Simulation summary

SbO [Pm3̄m] was studied in PBEsol, where its cell parameter a equals 4.621 Å, its crystal density equals 6.955 g/cm3, its average nearest-neighbor distance ⟨dNN⟩ equals 2.310 Å and its avg. distance from Sb to its 4 NNs equals 2.310 Å.
CdMnCl₄ [C2/m] was studied in LDA+U, where its net magnetic moment μ equals 0.83 μ_B/atom.
Experimentally, the (111) surface of SrF2 (Fm-3m) has a surface energy of 0.356 J/m² (single crystal, (111) face, cleavage). The (111) surface of cubic SrF2 [Fm-3m] (10.1 Å film) was studied in rev-vdW-DF2 (remark: doubtful: it includes the strain energy of another functional's geometry), where its surface energy per unit area equals 0.48 J/m^2.
Within PBEsol, InGaAlAs₃ [Pm] is found to have a formation enthalpy of -0.30 eV per atom.
Within PET-OMat-S+D3(BJ) (machine-learned potential), Cd₆MgHg₅S₆Te₆ [P31m] is found to have an incompressibility of 46 GPa.
Within PET-OMat-S (machine-learned potential), ordered AlAs₀.₅P₀.₅ [P4̄m2] is found to have a V/N of 22.2 Å^3/atom.
Within PET-OMat-S (machine-learned potential), a neutral N vacancy (site 4 of 6) in ordered Sc₀.₅In₀.₅N [P3m1] (36-atom supercell, elemental reference states) is found to have an energy of formation of 3.74 eV.
Substitutional Sn on the In site in InAl₃PAs₃ [Cm] (1 of 4 replaced) was studied in PET-OMat-S (machine-learned potential), where its substitutional energy equals 0.66 eV.
Within LDA, a 2D slab of MoPBr [P6₃mc] (3L) is found to have a cleaving energy of 0.88 J/m^2.
The (101̄0) surface of PtAu [R3̄m] (thickness t = 6.5 Å) was studied in PBEsol, where its surface energy per unit area equals 1.60 J/m^2.
The (0001) surface of GaAlO3 [R-3] (8.8 Å film) was studied in PBE, where its VBM depth below vacuum equals 6.59 eV.
Within PBE, substitutional Cu on the Ir site in cubic Laves phase YIr₂ (1 of 16 replaced) (remark: doubtful: it includes the strain energy of another functional's geometry) is found to have a substitutional energy of 0.52 eV.
Within PET-OMat-S (machine-learned potential), a neutral Sc-on-Al antisite in ScAlSb2 [R3m] (28-atom cell, from the pure elements) is found to have an energy of formation of -0.63 eV.
Within LDA, a neutral Ta vacancy in TiTaAl₄ [Amm2] (supercell size: 36 atoms) is found to have a DOS near EF (about ±0.4 eV) of 0.422 states/eV per atom.
Within LDA, substitutional Ag on the Si site (site 2 of 2) in ordered Ge₀.₂₅Si₀.₇₅O₂ [C2] (1 of 6 replaced) (remark: doubtful: it includes the strain energy of another functional's geometry) is found to have a substitutional energy of 11.28 eV.
Nb5CrGa2 [P-4m2] was studied in RPBE (remark: doubtful: it includes the strain energy of another functional's geometry), where its formation enthalpy equals -0.10 eV per atom.
Within PBE, the (001) surface of rock-salt lead(II) sulfide (thickness t = 12.0 Å) is found to have a surface energy per unit area of 0.14 J/m^2.
As measured, ZrO2 (phase not stated) has an electron affinity of 2.07 eV. Within r2SCAN0, the (100) surface of ZrO2 [Pca21] (10.5 Å film) is found to have a conduction band minimum below the vacuum level of 2.90 eV.
Within r2SCAN+D3(BJ), a neutral Te-on-Pt antisite (next to 2 S and 4 Se) in Pt₃TeSSe₄ [Cm] (supercell size: 27 atoms) is found to have an average outward displacement of the defect's nearest neighbors of 0.220 Å and a greatest distance moved by any host atom of 0.329 Å.
Within MACE-MPA-0 (machine-learned potential), the (110) surface of GdLi [Pm3̄m] (thickness t = 5.2 Å) is found to have a surface energy per unit area of 0.74 J/m^2.
Ge substituting for P in BaCuP [P63/mmc] (1 in 8) was studied in r2SCAN, where its cell parameter a equals 4.195 Å, its unit cell dimension c equals 9.314 Å, its average nearest-neighbor distance at the 3-coordinate dopant site equals 2.481 Å and its lattice volume change on a per-atom basis equals 1.447 %.
Within r2SCAN+D3(BJ)-ATM, Li₃Al₂GaO₆ [C2/m] is found to have a V/N of 8.2 Å^3/atom.
The (11-20) surface of HgZnSeTe [R3m] (4.3 Å film) was studied in LDA (remark: doubtful: it includes the strain energy of another functional's geometry), where its surface energy per unit area equals 0.30 J/m^2.
Al₄C [R3̄m] was studied in PBE, where its calculated bandgap energy equals 0.00 eV.